Computed values

crystal, system, theory, remark, NQCC C_Q for ¹⁷O [MHz]
amorphous phase of InGaZnO4 (3 K/ps quench), "O atom (bonded to 1 In, 2 Ga and 1 Zn at 1.83 to 2.27 Å), quenched structure 1, no defects", r2SCAN with semicore states, such values missed their lab check; a learned potential made the glass, -2.69